Calculated properties

WO2Cl2 on the Si-precovered (14.5 atoms nm⁻²), Si-terminated tetragonal WSi2(112) surface, 1.24 nm² surface supercell
functional: rev-vdW-DF2
remark: the surface itself rearranges; the search may have missed a lower arrangement of the layer
d_min(W–Si), adsorbate W to surface Si: 2.62 Å
d_min(O–Si), adsorbate O to surface Si: 1.70 Å
longest intra-adsorbate W-Cl bond length: 2.35 Å
longest intra-adsorbate W-O bond length: 1.87 Å